Computed values

crystal & symmetry & case & functional & remark & formation energy E$_{f}$ [eV] \\
\hline
HgZnSeTe & R3m & neutral Hg$_\text{Se}$ defect, 28 atoms per supercell, pure elements as reference & PET-OMat-S (machine-learned potential) & - & 1.99 \\
Ga$_{2}$AlAs$_{2}$Sb & P3m1 & neutral Al$_\text{As}$ defect (next to 4 Ga), 24 atoms per supercell, pure elements as reference & PBEsol+D3(BJ) & doubtful: it includes the strain energy of another functional's geometry & 1.99 \\
Ga$_{2}$AlAs$_{3}$ & Imm2 & neutral Ga$_\text{i}$ defect, 30 atoms per supercell, pure elements as reference & revTPSS & doubtful: it includes the strain energy of another functional's geometry & 2.31 \\
In$_{3}$NPSb & P3m1 & neutral P$_\text{Sb}$ defect, 24 atoms per supercell, pure elements as reference & PET-OMat-S (machine-learned potential) & - & -0.52 \\
Ti$_{2}$HfCN$_{2}$ & Imm2 & neutral V$_\text{N}$ defect (site 2 of 2), 30 atoms per supercell, pure elements as reference & PBEsol & - & 2.91 \\
SrCu2Sb2 & P4/nmm & neutral Cu vacancy (4-fold site), 30-atom cell, from the pure elements & PET-OMAD-S (machine-learned potential) & - & 0.25 \\
TiTaCN & R3m & neutral V$_\text{Ti}$ defect, 28 atoms per supercell, pure elements as reference & r2SCAN & - & 3.75 \\
m-zirconia & - & neutral V$_\text{Zr}$ defect, O-rich environment, 24 atoms per supercell & LAK & doubtful: it includes the strain energy of another functional's geometry & 5.76 \\
WMo3Te8 & Pmm2 & neutral Mo vacancy (site 1 of 3), 24-atom cell, from the pure elements & LDA & doubtful: it includes the strain energy of another functional's geometry & 3.32 \\
InGaAl2Sb4 & Pmm2 & v_Sb[0] (next to 2 Al and 2 In), 32-atom simulation cell, with respect to the elemental phases & PBEsol & - & 2.53 \\
LiBiSe$_{2}$ & R$\bar{3}$m & neutral Se$_\text{Bi}$ defect, 28 atoms per supercell, pure elements as reference & SevenNet-0 (machine-learned potential) & - & 1.79 \\
In$_{3}$GaPSb$_{3}$ & Amm2 & neutral V$_\text{Ga}$ defect, 32 atoms per supercell, pure elements as reference & LDA & doubtful: it includes the strain energy of another functional's geometry & 2.20 \\
ordered CdS$_{0.5}$Se$_{0.5}$ & P3m1 & neutral V$_\text{S}$ defect, 36 atoms per supercell, pure elements as reference & PET-OMat-S (machine-learned potential) & - & 2.68 \\
InGa3AlSb5 & Imm2 & neutral Al-on-Sb antisite (site 5 of 5), 30-atom cell, from the pure elements & PBE & - & 1.54 \\
ordered Ge$_{1.5}$Si$_{1.5}$N$_{4}$ & P$\bar{6}$ & neutral N$_\text{i}$ defect, 28 atoms per supercell, pure elements as reference & LDA & - & 4.44 \\
beta-cobalt & - & neutral N$_\text{i}$ defect, 27 atoms per supercell, pure elements as reference & PBEsol & - & -0.01 \\
TiO2 & Pnma & neutral O vacancy (3-fold site), 24-atom cell, O-rich & SevenNet-0 (machine-learned potential) & - & 5.34 \\
GeSe$_{2}$ (germanium diselenide) & - & neutral Se$_\text{Ge}$ defect in a sheet, Se-rich environment, 36 atoms per supercell & PET-MAD-S 1.6 (machine-learned potential) & - & 1.79 \\
Hf3TiO8 & C222 & neutral O vacancy (site 1 of 3), 36-atom cell, from the pure elements & MACE-MPA-0+D3(BJ) (machine-learned potential) & - & 5.84 \\
SnSi4Ge5 & R3m & neutral Si vacancy (site 1 of 4), 30-atom cell, from the pure elements & PET-OMat-S (machine-learned potential) & - & 2.48 \\
ordered AlP$_{0.5}$Sb$_{0.5}$ & P$\bar{4}$m2 & neutral Al$_\text{Sb}$ defect, 32 atoms per supercell, pure elements as reference & PBE & - & 2.27 \\
InGa$_{2}$NAs$_{2}$ & P3m1 & neutral O$_\text{i}$ defect, 24 atoms per supercell, pure elements as reference & MACE-MPA-0 (machine-learned potential) & - & -1.08 \\
MgCdHgZnTe$_{4}$ & I$\bar{4}$ & neutral V$_\text{Cd}$ defect, 32 atoms per supercell, pure elements as reference & PET-OMAD-S (machine-learned potential) & - & 2.18 \\
AlBN$_{2}$ & P$\bar{4}$m2 & neutral V$_\text{Al}$ defect, (001) biaxial strain ε = -1.2%, 64-atom cell, relative to the pure elements & r2SCAN & doubtful: it includes the strain energy of another functional's geometry & 6.88 \\
K$_{2}$GeAs$_{2}$ & Ibam & neutral V$_\text{K}$ defect, 30 atoms per supercell, pure elements as reference & r2SCAN & - & 2.21 \\
ScCu$_{3}$In$_{2}$O$_{6}$ & C2/m & neutral H$_\text{i}$ defect, 36 atoms per supercell, pure elements as reference & r2SCAN & doubtful: it includes the strain energy of another functional's geometry & 0.81 \\
HfZr3O8 & I-42m & neutral Zr vacancy (site 1 of 2), 24-atom cell, from the pure elements & PET-OMat-S (machine-learned potential) & - & 15.96 \\
HfN (hafnium nitride) & P6$_{3}$/mmc & neutral O$_\text{i}$ defect, Hf-rich environment, 36 atoms per supercell & SevenNet-0 (machine-learned potential) & - & -1.28 \\
HgSiCSe & - & neutral Si$_\text{Se}$ defect in a sheet, +1.5% in-plane biaxial strain, 36-atom supercell, referenced to the pure elements & WC & doubtful: it includes the strain energy of another functional's geometry & 0.71 \\
ZrSnSe4 & P-3m1 & neutral Se vacancy (next to 3 Sn), 24-atom cell, from the pure elements & PBE & doubtful: it includes the strain energy of another functional's geometry & 1.04 \\
ordered In$_{0.2}$Ga$_{0.8}$P & Cm & neutral V$_\text{P}$ defect (site 3 of 5), 30 atoms per supercell, pure elements as reference & PBEsol & doubtful & 3.30 \\
Fe$_{4}$Co$_{3}$Pd & Im$\bar{3}$m & neutral V$_\text{Fe}$ defect, 32 atoms per supercell, pure elements as reference & PBEsol & - & 0.92 \\